Calculated properties

Calculations on the loss of one H atom from adsorbed CH2N to the Ir(111) surface, leaving HCN* and H* with r²SCAN+rVV10//rev-vdW-DF2 (remark: the same calculation in rev-vdW-DF2 missed its lab check; the saddle is mainly another motion than the bond's breaking) yield an activation barrier from the adsorbed reactant of 1.05 eV. With optB88-vdW//rev-vdW-DF2, we obtain for the reaction CH3C(CH3)O* → CH3CCH3* + O* on W(110) (remark: the same calculation in rev-vdW-DF2 missed its lab check) an activation barrier from the adsorbed reactant of 0.18 eV and an energy of the transition state relative to the gas-phase reactant of -1.78 eV. Calculations on *Si2Cl6 → *SiCl2SiCl3 + *Cl on the Co/Si-terminated CoSi(100) facet with r²SCAN+rVV10//rev-vdW-DF2 (remark: the same calculation in rev-vdW-DF2 missed its lab check; the slab's lower magnetic state isn't used) yield an activation barrier from the adsorbed reactant of 0.21 eV and an energy of the transition state relative to the gas-phase reactant of -1.65 eV. Calculations on SiHOC(CF3)(CHC(CF3)(O))(ads) → SiOC(CF3)(CHC(CF3)(O))(ads) + H(ads) on Ru(0001) with optB88-vdW//rev-vdW-DF2 (remark: the same calculation in rev-vdW-DF2 missed its lab check) yield an activation barrier from the adsorbed reactant of 0.17 eV.